DFT results

PtNiCo2 [Cmcm] / r²SCAN+DMFT at 600 K with a fixed double counting / magnetic-ion character at the poorer band edge in DMFT, set to 0 if gapless or if a wide band determines the gap: 0.00 %
Y2TaPdS6 [R-3m] / r²SCAN+rVV10 / formation enthalpy: -1.38 eV/atom
RuYO4 [P2/c] / HSE / calculated smallest valence-to-conduction band separation at the same k-point: 2.55 eV
In4Sb3As [P-43m] / r²SCAN+rVV10 / bulk modulus B0: 49 GPa
AuAgSrGe [Pmm2] / r²SCAN / formation enthalpy: -0.54 eV/atom
Sn2AuNb [P-1] / r²SCAN / formation enthalpy: -0.07 eV/atom
Nb5Fe3 [P4/mmm] / r²SCAN / volume per atom: 15.6 Å³/atom
MnMoP [Pnma] / r²SCAN / largest atom-resolved magnetic moment: 2.33 μ_B / saturation magnetization: 0.00 T / magnitude of the spin polarisation of the Fermi-level density of states: 0.00 % / energy by which FM order is favored over the best competing order: -79 meV per magnetic atom